Compound  Space group  Case  Method  Remark  Result
the reaction AlH(CH3)2* → AlH(CH3)* + CH3* on Al/Ir-terminated IrAl(110) precovered with 15.6 Ir per nm²  -  1.02 nm² cell  harmonic transition-state theory on optB88-vdW//rev-vdW-DF2  the same calculation in rev-vdW-DF2 missed its lab check on clean surfaces' barriers; a bond is so stretched that an adsorbate may be little more than its pieces; an adsorbed state may be short-lived; further bonds break past the saddle  log10 of the site-normalized backward rate constant in s⁻¹ at unit coverages, 300 °C 1.5
hydrogen transfer to the surface (CH$_{4}$* → CH$_{3}$* + H*) on Si-terminated NbSi$_{2}$(10$\bar{1}$2) with an initial Si adatom density of 15.6 nm⁻²  -  slab cell with a surface area of 1.53 nm²  optB88-vdW//rev-vdW-DF2  the same calculation in rev-vdW-DF2 missed its lab check on clean surfaces' barriers; the layer has a lower arrangement that the search missed; the layer is metastable  E$_{a}$,app (from the gas-phase reactant) 1.76 eV; change in transition-state energy from the clean surface, with both energies relative to the gas 0.76 eV
amorphous phase of In-Ga-Zn-O with 2:1:1 cation stoichiometry  -  O atom (bonded to 2 In, 1 Ga and 1 Zn; 3.74 Å from the defect) at interstitial H (charge -1; as a hydroxyl; nearest metals Ga at 2.4 Å, In at 2.5 Å, Ga at 2.7 Å, Zn at 2.7 Å and In at 2.7 Å)  r²SCAN  not checked against measurements; a learned potential made the glass; metals trap two of the electrons, and in HSE06 such forms are almost never as stable as charge +1; includes a lasting rearrangement of the glass; without the cell's charged background, about 0.2 eV higher per unit of positive charge; with the core hole its sign may differ  O 1s binding energy shift in the initial-state approximation, relative to the O mean in the pristine film 0.45 eV; O 1s BE shift (initial state only, same atom, defective minus pristine) 0.00 eV
rutile TiO$_{2}$ with 1 Ti replaced by Sr and 1 oxygen vacancy in a supercell of 12 formula units  -  space group P1, lowest-energy configuration sampled, fully relaxed at zero pressure, a ≤ b in the parent rutile frame  DFT-LDA  not checked against measurements; the rutile cell is probably only metastable; the rutile cell is partly reconstructed; the rutile cell can't hold a distortion that may lower it; the cell is polar, so this may be a frozen ferroelectric's response; undoped rutile TiO2 comes out much too soft; includes local shifts around the defects  point-charge polarization with formal ionic charges 55.0 μC/cm²
InGaZnO$_{4}$ (amorphous, surface OH: 6.9 nm⁻²)  -  band of the Si-H stretch of SiH3 bonded to O (the 2nd highest in wavenumber of 3 such; one mode per cell) at the reacting site after the step O-H* + SiH3(NiPr2) → O-SiH3* + HNiPr2, 1.2 nm² per periodic cell  GGA-PBEsol  not checked against measurements; one small patch, and a learned potential made the glass; the product may have lower forms; rough, from few k-points  IR intensity per cell summed over both in-plane directions 57 km/mol
zircon-type HfSiO$_{4}$  -  migration of the Sb interstitial, path: the lowest for long-range travel along one line, charge +3  GGA-PBEsol  a rival form or path lies close; not checked against measurements  pressure derivative of the migration barrier, dE_m/dP -3.1 Å³; dE_m/dε for in-plane biaxial strain, (001) plane (ε > 0 in tension) 35 meV/%; strain derivative of the migration barrier for uniaxial stress along [100] (tensile strain positive) 16 meV/%
indium zinc oxide (amorphous, 1 In per 5 Zn)  -  In atom (bonded to 4 O; to 5 O without the defect; 2.52 Å from the defect) at an O vacancy holding two H (charge +2; as one H on metal and a hydroxyl; the missing O was bonded to 2 In and 2 Zn; nearest metals Zn at 1.9 Å, Zn at 1.9 Å, In at 2.6 Å, In at 2.9 Å and Zn at 3.3 Å)  LAK on r2SCAN geometries  such values missed their lab check, which had only other elements; a learned potential made the glass; the sign means little, as η is near 1  C_Q(¹¹⁵In) -257 MHz
zinc-blende InP  -  P-Sn pair (PIn–SnIn), charge +1, Cs symmetry, atom: the defect's P, with 3 P as neighbours  r²SCAN  -  on-site IFC along the stiffest principal axis (rest of the lattice fixed) 11.4 eV/Å²; middle eigenvalue of the on-site force-constant matrix with all other atoms held fixed 11.3 eV/Å²; on-site force constant along the softest direction (all other atoms fixed) 5.82 eV/Å²
In$_{2}$SeTe$_{2}$ quintuple layer of α-In$_{2}$Se$_{3}$ type (Te-In-Te-In-Se from the top)  -  reversed form, fourfold metal above, in the cell of the polar form with fourfold metal below  r2SCAN+rVV10  not checked against measurements  calculated electronic band gap 0.98 eV
the first intermediate in the aqueous cleavage of the Al-N bond of Al(OH)F(H2O)-NHAl(OH)2(H2O) (a cluster model of AlN) by HF2⁻  -  3 further explicit waters, etchant at 1 mol/L, a path on which the metal first binds the new group; at this point: with the bond whole and a new group other than water on the metal  ωB97M-V/SMD//B3LYP-D4  -  Wiberg bond order between the central Al and the leaving N 0.40; q$_{IAO}$(central Al) 1.50 e; IAO charge on the leaving N -1.04 e
indium zinc oxide (amorphous, 2 In per 1 Zn)  -  O atom (bonded to 3 In and 1 Zn at 1.98 to 2.34 Å), sample 3, generated by quenching, no defect introduced  r²SCAN  such values missed their lab check; a learned potential made the glass  ¹⁷O NMR quadrupolar coupling parameter C_Q -1.91 MHz; quadrupole asymmetry parameter η 0.80
GaAs  F$\bar{4}$3m, No. 216  O substituting for As at the Ga core of the Lomer edge dislocation, Burgers vector 1/2⟨110⟩, line along ⟨110⟩, glide plane (001), core structure: 5/7 ring, one defect per 16.0 Å of line  HSE06 on r2SCAN geometries  not checked against measurements; the crystal between the cell's cores is strongly sheared  lowest-formation-energy charge state in the dislocation core, E$_{F}$ − E$_{V}$ = 47% of E$_{g}$ 1 e; stable q (bulk site, E$_{F}$ 47% of the way from VBM to CBM) 1 e; charge transition level ε(+1/-1) in the bulk, relative to the VBM 0.97 eV
hydroxylated α-Al2O3(0001), with 15.3 bridging OH per nm²  -  band of the bend of OH bonded to two Al and Hf (the higher in wavenumber of 2 such; one mode per cell) at the reacting site after the step O-H* + O-Hf(OH)3* → (O)2Hf(OH)2* + H2O (earlier: HfCl4 binds at O-H and loses Cl as HCl, then H2O replaces the grafted group's Cl with OH, releasing HCl (three times)), 1.4 nm² cell  r2SCAN+rVV10  such values missed their lab check in r2SCAN+rVV10; the product may have lower forms  ν̃_harm 1051 1/cm; vibrational wavenumber in the harmonic approximation with hydrogen exchanged for deuterium 788 1/cm
Zn at the (21-31) twin boundary in hcp Ru  -  substituting for Ru, 1.07 solute atoms per nm²  LAK + Landauer transport  the same calculation in r2SCAN missed its lab check on pure metals' clean boundaries; may not be converged  increase in resistance-area product over the clean boundary 0.050 fΩ m²; resistance–area product (RA) 0.829 fΩ m²; 1 − T̄ (T̄ = mean electron transmission probability) 55.7 %; area-normalized Landauer conductance 0.6728 ×10¹⁵ S/m²
P42/nmc tetragonal ZrO$_{2}$ containing 6.25% scandium and 3.12% tungsten on the metal sites  -  no applied stress, one SQS realization with cell contents Zr$_{29}$Sc$_{2}$WO$_{64}$  DFT-LDA  not checked against measurements  shortest edge length of the pseudo-cubic unit cell 5.029 angstrom; intermediate pseudo-cubic cell parameter 5.029 angstrom; length of the longest pseudocubic cell edge 5.099 angstrom
AlH2(Me-amd) adsorbed on Al/Cu-terminated η2-CuAl(001) (axes b < c < a)  -  Me-amd: N,N'-dimethylacetamidinate  detailed balance with unit sticking on r2SCAN+rVV10//rev-vdW-DF2  the same calculation in rev-vdW-DF2 missed its lab check on binding energies  log10 of the desorption rate constant in s⁻¹ at 200 °C -5.6; log10 of the desorption rate constant in s⁻¹ at 300 °C -0.9; log10 of the desorption rate constant in s⁻¹ at 400 °C 2.3
amorphous phase of In-Ga-Zn-O with 3:1:2 cation stoichiometry  -  O atom (bonded to 1 In and 3 Zn; 2.98 Å from the defect) at an O vacancy with one H 3.6 Å away (charge -1; as H on metal; the missing O was bonded to 3 In and 1 Ga; the metals nearest to the vacant site are Zn at 1.5 Å, Ga at 1.6 Å, In at 2.5 Å, Zn at 2.8 Å and Zn at 3.5 Å)  r²SCAN  not checked against measurements; a learned potential made the glass; it may ionize in a larger cell; metals trap two of the electrons, and in HSE06 such forms are almost never as stable as charge +1; without the cell's charged background, about 0.2 eV higher per unit of positive charge; with the core hole its sign may differ  O 1s binding energy shift in the initial-state approximation, relative to the O mean in the pristine film 0.17 eV; O 1s BE shift (initial state only, same atom, defective minus pristine) 0.04 eV
dissociation of [Zn(CH$_{2}$N$_{5}$)(H$_{2}$O)$_{5}$]⁺ into [Zn(CH$_{2}$N$_{5}$)(OH)(H$_{2}$O)$_{3}$], H$_{2}$O and H⁺ in water  -  ligand, in any protonation state: 5-aminotetrazolate  PBE0-D3(BJ)/SMD//B3LYP-D4 with no outer waters and a literature proton hydration energy  the same calculation in ωB97M-V/SMD missed its lab check; the method's mean absolute error on like measurements is 4.1 log units  pK_a at 25 °C 9.1
Si$_{2}$H$_{6}$* + Cl* → SiH$_{3}$SiH$_{2}$* + HCl* at the Si-terminated (10$\bar{1}$2) facet of TaSi$_{2}$ with 9.2 Cl per nm² already preadsorbed  -  slab cell with a surface area of 1.53 nm²  harmonic transition-state theory on rev-vdW-DF2  this method missed its lab check on clean surfaces' barriers; the surface itself rearranges; the layer rearranges into a lower form than its reference; it may split as it lands; the layer rearranges into a higher form than its reference, and a lower one may exist; an adsorbed state may be short-lived; the layer has a lower arrangement that the search missed; the barrier may be too high, as the path starts above the reactants' lowest state; may include a further rebuilding of the surface; the layer is metastable  log10 of the forward rate constant in s⁻¹ at 200 °C, per site at unit coverages -17.8; log10 of the forward rate constant in s⁻¹ at 300 °C, per site at unit coverages -12.7; log10 of the forward rate constant in s⁻¹ at 400 °C, per site at unit coverages -9.1
Si on C's site near the interface of SiO2 on 4H-SiC(1-100)  -  5.6 Å into the 4H-SiC from interface 1, at a site bonded to 4 Si  HSE  one site in one model; this method missed its lab check  optical charge-transition level from charge +1 to 0, relative to the 4H-SiC VBM 0.82 eV; Franck-Condon relaxation energy in charge state 0 after the vertical transition from +1 0.40 eV; optical charge-transition level from charge 0 to +1, relative to the 4H-SiC VBM 0.10 eV; Franck-Condon relaxation energy in charge state +1 after the vertical transition from 0 0.32 eV; ΔQ (+1/0) 1.2 amu^½ Å
ZrSiO4  I41/amd  Er on Si's site  HSE  the carriers may be the host's own; a charge may not be stable; the host's gap may be too narrow; not checked against measurements; 4f levels left out  (3+/2+) defect level above the top of the valence band 0.35 eV; (3+/2+) defect level below the bottom of the conduction band 6.11 eV
splitting of surface-bound SiH$_{2}$I$_{2}$ into surface-bound SiHI$_{2}$ and one hydrogen adatom on the Si termination of C54-TiSi$_{2}$(111) precovered with CH$_{3}$ at an areal density of 10.3 nm⁻²  -  slab cell with a surface area of 1.36 nm²  RPBE//rev-vdW-DF2  the layer has a lower arrangement that the search missed; the surface itself rearranges; counts from the reactant's rearranged layer; may include a further rebuilding of the surface; the barrier may be too low, as DFT didn't follow the whole path  E$_{a}$,app (from the gas-phase reactant) 2.15 eV
B4 ZnO  -  Ag-vacancy pair (AgZn–VZn), net magnetization 1 μB (q = -2), 0 μB (q = -3)  HSE  the pair isn't bound at some charges; such energies were too low in their lab check  vertical defect-to-conduction-band transition energy, initial charge -3 1.22 eV; E$_{em}$ for hole capture at q = -3 (vertical, if radiative) 1.32 eV
amorphous In-Ga-Zn oxide (In:Ga:Zn = 4:1:1)  -  In atom (neighbours O at 2.14, 2.21, 2.21, 2.21, 2.28 and 2.29 Å; nearest metal Ga at 3.05 Å; 3.4 Å from the defect) at interstitial H (charge +1; as a hydroxyl; nearest metals Zn at 2.3 Å, Ga at 2.5 Å, In at 2.6 Å, In at 3.4 Å and In at 3.4 Å)  r²SCAN  not checked against measurements; a learned potential made the glass; includes a lasting rearrangement of the glass; without the cell's charged background, about 0.2 eV higher per unit of positive charge; with the core hole its sign may differ  In 1s binding energy shift in the initial-state approximation, relative to the In mean in the pristine film 0.17 eV; In 1s BE shift (initial state only, same atom, defective minus pristine) -0.28 eV
SiO$_{2}$ (amorphous, surface OH: 4.1 nm⁻²)  -  band of the antisymmetric C-H stretch of CH3 bonded to C (4 modes per cell) at the reacting site before the step O-H* + (O)2Hf(NEtMe)2* → (O)3Hf(NEtMe)* + HNEtMe (earlier: Hf(NEtMe)4 binds at O-H and loses NEtMe as HNEtMe, then the grafted group loses NEtMe as HNEtMe to another O-H), 1.5 nm² per periodic cell  GGA-PBEsol  such values missed their lab check in r2SCAN+rVV10; one small patch, and a learned potential made the glass  harmonic vibrational frequency (intensity-weighted average) 3029 1/cm
H loss from adsorbed H$_{2}$O to give OH* and H* on Ir(211) after preadsorption of 1.6 C5H5 per nm²  -  slab cell with a surface area of 1.82 nm²  optB88-vdW//rev-vdW-DF2  the same calculation in rev-vdW-DF2 missed its lab check on clean surfaces' barriers  E$_{a}$ from the adsorbed reactant 0.58 eV; E$_{TS}$ − E(separately adsorbed products) 1.25 eV
isolated C adatom on W(100)  -  -  transition-state theory on r2SCAN+rVV10  this method missed its lab check on barriers; the slab's magnetism may be an artefact  hopping rate per path in the easiest direction at 25 °C 4.8e-19 s⁻¹
β-Si3N4(0001) with 6.0 NH2 and 6.0 NH per nm²  -  C atom (in C6H18N3Zr; bonded to 2 H, N and C; one of 2 alike) of the adsorbed product of the step N-Zr(NEtMe)3* + NH3 → N-Zr(NH2)(NEtMe)2* + HNEtMe (earlier: Zr(NEtMe)4 binds at N-H and loses NEtMe as HNEtMe), coverage 0.67 per nm²  r2SCAN+rVV10  the product may have lower forms  C–H bond length 1.10 angstrom; C–N bond length 1.45 angstrom; internuclear distance of the carbon-carbon bond 1.53 angstrom; height along the surface normal, measured from the adsorbate-free slab's topmost heavy atom 2.8 angstrom
PbTe  Fm$\bar{3}$m, No. 225  brittle cleavage parallel to the (111) crystallographic plane, split across an interplanar gap of 1.89 Å, exposing tellurium on one face and lead on the opposite face  r2SCAN+rVV10 on r2SCAN geometries  not checked against measurements  maximum traction under rigid separation (estimated at the r2SCAN peak-traction opening) 10.6 GPa
bare TiN(100) surface  -  C atom (in C2H5; bonded to 2 H and C, and to Ti of the surface) of the adsorbed product of the step ZnEt2 → ZnEt* + Et*, adsorbed at a surface density of 0.86 × 10¹⁴ per cm²  r2SCAN on r2SCAN+rVV10 geometries  the product may have lower forms  Bader effective charge of carbon in the ground state -0.37 e; QTAIM charge of C in the presence of the core hole, including the hole's charge -1.14 e; adsorbate's uptake of Bader electrons in response to core ionisation (overstates the charge transfer) 0.58
abstraction reaction CrO$_{2}$Cl$_{2}$ + SiCl$_{3}$ → CrO$_{2}$Cl + SiCl$_{4}$ in the gas phase  -  -  PBE0-D3(BJ)//ωB97X-D3(BJ)  the same calculation in ωB97M-V missed its lab check on transition metals' reaction enthalpies  298 K reaction enthalpy -166.9 kJ/mol
bare θ-TaN(0001), ending in Ta  -  ordered monolayer of the amine C4H11N (R-NH2 → RNH2*, R = butyl), molecules packed at 4.48 per nm², 1 to a cell  rev-vdW-DF2  this kind of calculation missed its lab check; such changes were mostly too negative  WF shift vs. uncoated substrate -2.78 eV